Simulation summary

underdense amorphous InGaZnO<sub>4</sub> of density 5.53 g/cm³, In atom (neighbours O at 2.04, 2.09, 2.29 and 2.44 Å; H at 1.72 Å; nearest metal Zn at 3.12 Å; 1.72 Å from the defect) at an O vacancy holding two H (charge 0; as two H on metals; the missing O was bonded to 2 In and 1 Zn; nearest metals In at 2.0 Å, Zn at 2.1 Å, In at 2.1 Å, Zn at 3.6 Å and Zn at 3.6 Å) / r²SCAN (remark: not checked against measurements; a learned potential made the glass; with the core hole its sign may differ) / initial-state In 1s core-level shift (CLS) from the mean In binding energy in the defect-free film: -0.03 eV / initial-state In 1s core-level shift (CLS) from the same atom's binding energy in the pristine structure: 0.10 eV
amorphous 5:1:3 indium-gallium-zinc oxide, In atom (bonded to 5 O; 3.42 Å from the defect) at an O vacancy holding one H (charge +1; as H on metal; the missing O was bonded to 3 In and 1 Zn; nearest metals In at 2.0 Å, In at 2.4 Å, In at 2.5 Å, Zn at 2.9 Å and In at 3.4 Å) / r²SCAN (remark: not checked against measurements; a learned potential made the glass; the structure isn't a minimum in HSE06; without the cell's charged background, about 0.2 eV higher per unit of positive charge; with the core hole its sign may differ) / initial-state In 1s core-level shift (CLS) from the mean In binding energy in the defect-free film: -0.22 eV / initial-state In 1s core-level shift (CLS) from the same atom's binding energy in the pristine structure: 0.09 eV
amorphous 4:2:3 indium-gallium-zinc oxide, In atom (bonded to 6 O; 3.61 Å from the defect) at interstitial H (charge +1; as a hydroxyl; nearest metals Zn at 2.4 Å, In at 2.5 Å, Zn at 2.5 Å, In at 2.6 Å and In at 2.6 Å) / r²SCAN (remark: not checked against measurements; a learned potential made the glass; without the cell's charged background, about 0.2 eV higher per unit of positive charge; with the core hole its sign may differ) / initial-state In 1s core-level shift (CLS) from the mean In binding energy in the defect-free film: -0.50 eV / initial-state In 1s core-level shift (CLS) from the same atom's binding energy in the pristine structure: 0.06 eV
amorphous In-Ga oxide (In:Ga = 2:1), In atom (bonded to 6 O; 2.80 Å from the defect) at interstitial H (charge +1; as a hydroxyl; nearest metals In at 2.5 Å, In at 2.6 Å, Ga at 2.6 Å, In at 2.6 Å and In at 2.7 Å) / r²SCAN (remark: not checked against measurements; a learned potential made the glass; without the cell's charged background, about 0.2 eV higher per unit of positive charge; with the core hole its sign may differ) / initial-state In 1s core-level shift (CLS) from the mean In binding energy in the defect-free film: -0.24 eV / initial-state In 1s core-level shift (CLS) from the same atom's binding energy in the pristine structure: 0.14 eV
amorphous In-Ga oxide (In:Ga = 3:1), In atom (bonded to 5 O and 1 H; to 6 O without the defect; 1.99 Å from the defect) at an O vacancy holding one H (charge +1; as H on metal; the missing O was bonded to 2 In and 2 Ga; nearest metals Ga at 2.0 Å, In at 2.1 Å, Ga at 2.3 Å, In at 2.7 Å and Ga at 3.3 Å) / r²SCAN (remark: not checked against measurements; a learned potential made the glass; without the cell's charged background, about 0.2 eV higher per unit of positive charge; with the core hole its sign may differ) / initial-state In 1s core-level shift (CLS) from the mean In binding energy in the defect-free film: 0.23 eV / initial-state In 1s core-level shift (CLS) from the same atom's binding energy in the pristine structure: 0.38 eV
amorphous In-Ga-Zn oxide (In:Ga:Zn = 3:1:1), In atom (bonded to 5 O and 1 H; to 5 O without the defect; 1.93 Å from the defect) at an O vacancy holding one H (charge +1; as H on metal; the missing O was bonded to 1 In and 3 Zn; nearest metals Zn at 2.0 Å, Zn at 2.1 Å, Zn at 2.4 Å, In at 2.5 Å and In at 3.0 Å) / r²SCAN (remark: not checked against measurements; a learned potential made the glass; without the cell's charged background, about 0.2 eV higher per unit of positive charge; with the core hole its sign may differ) / initial-state In 1s core-level shift (CLS) from the mean In binding energy in the defect-free film: 0.05 eV / initial-state In 1s core-level shift (CLS) from the same atom's binding energy in the pristine structure: -0.06 eV
amorphous 3:1:2 indium-gallium-zinc oxide, In atom (bonded to 5 O; to 6 O without the defect; 3.21 Å from the defect) at interstitial H (charge -1; as a hydroxyl; nearest metals In at 2.3 Å, In at 2.4 Å, In at 2.4 Å, In at 2.8 Å and In at 2.9 Å) / r²SCAN (remark: not checked against measurements; a learned potential made the glass; it may ionize in a larger cell; metals trap two of the electrons, and in HSE06 such forms are almost never as stable as charge +1; without the cell's charged background, about 0.2 eV higher per unit of positive charge; with the core hole its sign may differ) / initial-state In 1s core-level shift (CLS) from the mean In binding energy in the defect-free film: -0.36 eV / initial-state In 1s core-level shift (CLS) from the same atom's binding energy in the pristine structure: 0.03 eV
amorphous In-Ga-Zn oxide (In:Ga:Zn = 10:1:1), In atom (bonded to 6 O; 3.72 Å from the defect) at interstitial H (charge +1; as a hydroxyl; nearest metals In at 2.6 Å, In at 2.6 Å, Ga at 2.7 Å, In at 3.1 Å and Zn at 3.2 Å) / r²SCAN (remark: not checked against measurements; a learned potential made the glass; without the cell's charged background, about 0.2 eV higher per unit of positive charge; with the core hole its sign may differ) / initial-state In 1s core-level shift (CLS) from the mean In binding energy in the defect-free film: -0.15 eV / initial-state In 1s core-level shift (CLS) from the same atom's binding energy in the pristine structure: -0.01 eV
amorphous In-Ga-Zn oxide (In:Ga:Zn = 4:1:1), In atom (bonded to 6 O; 3.33 Å from the defect) at an O vacancy holding one H (charge +1; as H on metal; the missing O was bonded to 1 In and 2 Ga; nearest metals Ga at 1.8 Å, In at 2.3 Å, Ga at 2.7 Å, In at 3.6 Å and In at 3.6 Å) / r²SCAN (remark: not checked against measurements; a learned potential made the glass; without the cell's charged background, about 0.2 eV higher per unit of positive charge; with the core hole its sign may differ) / initial-state In 1s core-level shift (CLS) from the mean In binding energy in the defect-free film: 0.59 eV / initial-state In 1s core-level shift (CLS) from the same atom's binding energy in the pristine structure: 0.01 eV